Simulation summary

r²SCAN with half a core hole predicts that an O atom (of a hydroxyl; neighbours Zn at 2.02 Å (which has 5 O), In at 2.17 Å (6 O), Zn at 2.18 Å (5 O); H at 0.981 Å; 0.98 Å from the defect) at interstitial H (charge +1; as a hydroxyl; nearest metals Zn at 2.4 Å, Ga at 2.4 Å, In at 2.4 Å, Zn at 2.6 Å and In at 2.7 Å) in a-InGaZnO (In:Ga:Zn = 2:1:3) (1 eV smearing, energy calibration from the experimental ZnO peak position) (remark: not checked against measurements; a learned potential made the glass; includes a lasting rearrangement of the glass) has a peak absorption cross section at the oxygen K edge (1st peak out of 2) of 1.30 Mb and an O K-edge XAS peak cross-section (peak 2 of 2) of 1.47 Mb.
r²SCAN with a full core hole predicts that an O atom (neighbours In at 2.11 Å (which has 5 O), In at 2.12 Å (6 O), In at 2.29 Å (5 O), In at 2.57 Å (6 O); 2.57 Å from the defect) at an O vacancy (charge 0; the missing O was bonded to 3 In; nearest metals In at 1.6 Å, In at 1.9 Å, In at 2.3 Å, In at 3.3 Å and In at 3.5 Å) in amorphous In-Ga-O with In:Ga = 2:1 (1 eV smearing, energy calibration from the experimental ZnO peak position) (remark: not checked against measurements; a learned potential made the glass) has a peak absorption cross section at the oxygen K edge (1st peak out of 3) of 1.00 Mb, an O K-edge XAS peak cross-section (peak 2 of 3) of 0.79 Mb and an absolute height of the 3rd of 3 oxygen K-edge absorption peaks of 0.54 Mb.
r²SCAN with a full core hole gives an O atom (of a hydroxyl; neighbours Ga at 1.88 Å (which has 5 O), Zn at 1.90 Å (4 O); H at 0.989 Å; 0.99 Å from the defect) at interstitial H (charge +1; as a hydroxyl; nearest metals Ga at 2.4 Å, Zn at 2.5 Å, Zn at 2.6 Å, Ga at 2.7 Å and Ga at 3.0 Å) in amorphous Ga-Zn oxide (Ga:Zn = 2:1) (1 eV broadening, energy scale calibrated to ZnO's measured peak) (remark: not checked against measurements; a learned potential made the glass; includes a lasting rearrangement of the glass) a peak absorption cross section at the oxygen K edge (1st peak out of 2) of 1.28 Mb and an O K-edge XAS peak cross-section (peak 2 of 2) of 0.82 Mb.
r²SCAN with half a core hole predicts that an O atom (of a hydroxyl; neighbours Zn at 1.97 Å (which has 4 O), In at 2.12 Å (4 O), In at 2.49 Å (6 O); H at 0.975 Å; 0.97 Å from the defect) at interstitial H (charge +1; as a hydroxyl; nearest metals Zn at 2.4 Å, In at 2.6 Å, In at 2.9 Å, In at 3.1 Å and Ga at 3.2 Å) in amorphous InGaZnO4 of low density (5.24 g/cm³) (1 eV broadening, energy scale calibrated to ZnO's measured peak) (remark: not checked against measurements; a learned potential made the glass) has a peak photoabsorption cross section in the single-peaked O K-edge spectrum of 1.41 Mb.